Computed values

Formula; Symmetry; Theory; Surface energy per unit area [J/m^2]
MgSeS (01-18) surface; R3m, #160; r2SCAN+rVV10; 0.43
ScMoC2 (11-28) surface; P6_3/mmc, #194; r2SCAN; 2.17